First-principles data

DFT-LDA run on chalcopyrite MgSiAs2, Cu substitutional on Si (Cu_Si), substituted fraction x = 1/10 (remark: doubtful: it includes the strain energy of another functional's geometry) finished: energy of substitution = 2.7 eV
r2SCAN+D3(BJ)-ATM+SOC run on HfNb2VC4 in I4/mmm, neutral Hf vacancy, 32-atom cell finished: D(E) averaged from about 0.4 eV below to about 0.4 eV above EF = 0.342 states/eV per atom